Simulation summary

transition-state theory on HSE06-D3(BJ)//r²SCAN+rVV10 predicts that the reaction O-H* + O-GaMe2* → (O)2GaMe* + CH4 (later ligand exchange; following O-H* + GaMe3 → O-GaMe2* + CH4; the grafted Ga is bonded to one O and one OH of the surface) on (-111) surface of monoclinic HfO2, hydroxylated with 2.3 terminal and 2.3 bridging OH per nm² (1.31 nm² cell) (remark: r2SCAN+rVV10 missed its lab check on barriers) has a base-10 logarithm of the rate constant in s⁻¹ for crossing the activation barrier at 100 °C of -8.4, a base-10 logarithm of the rate constant in s⁻¹ for crossing the activation barrier at 200 °C of -3.9, a base-10 logarithm of the rate constant in s⁻¹ for crossing the activation barrier at 300 °C of -0.9 and a base-10 logarithm of the rate constant in s⁻¹ for crossing the activation barrier at 400 °C of 1.2.

transition-state theory on ωB97M-V//r²SCAN+rVV10 gives the reaction O-H* + SiH3(NiPr2) → O-SiH3* + HNiPr2 (first ligand exchange) on hydroxylated cubic bixbyite Y2O3(111) with 3.1 bridging OH groups per nm² (1.94 nm² cell) (remark: r2SCAN+rVV10 missed its lab check on barriers; a higher saddle may lie on the way; the products lie above the transition state) a log10[k(100 °C)/s⁻¹], starting from the adsorbed state of -1.6, a log10[k(200 °C)/s⁻¹], starting from the adsorbed state of 1.4, a log10[k(300 °C)/s⁻¹], starting from the adsorbed state of 3.3 and a log10[k(400 °C)/s⁻¹], starting from the adsorbed state of 4.6.

transition-state theory on rev-vdW-DF2//r²SCAN+rVV10 gives the etch step (*N)2(*NH)Si(OCH3) + HF(g) → (*N)2(*NH)SiF + CH3OH(g) (HF replacing OCH3) on NH2/NH-terminated β-Si3N4(0001) (6.0 NH2/nm², 6.0 NH/nm²) (1.50 nm² cell) (remark: r2SCAN+rVV10 missed its lab check on barriers) a log base 10 of the per-second reaction rate constant of the adsorbed species at 25 °C of -21.3, a log base 10 of the per-second reaction rate constant of the adsorbed species at 250 °C of -7.1 and a log base 10 of the per-second reaction rate constant of the adsorbed species at 600 °C of 0.5.

transition-state theory on HSE06-D3(BJ)//r²SCAN+rVV10 predicts that the reaction O-SiH(NMe2)2* + OH → O-SiH(NMe2)(OH)* + NMe2 (ligand's substitution by a radical; following O-H* + SiH(NMe2)3 → O-SiH(NMe2)2* + HNMe2; the grafted Si is bonded to one O of the surface) on low-cristobalite SiO2(101) carrying 4.9 single (Q³) SiOH groups per 100 Å² (1.63 nm² cell) (remark: not checked against measurements; a higher saddle may lie on the way; an electron probably moves, or a bond changes, on adsorption; the products lie above the transition state; the surface has already gained unpaired spins) has a base-10 log of the elementary-step rate constant, in s⁻¹, from the adsorbed initial state at 100 °C of 9.9, a base-10 log of the elementary-step rate constant, in s⁻¹, from the adsorbed initial state at 200 °C of 10.6, a base-10 log of the elementary-step rate constant, in s⁻¹, from the adsorbed initial state at 300 °C of 11.1 and a base-10 log of the elementary-step rate constant, in s⁻¹, from the adsorbed initial state at 400 °C of 11.4.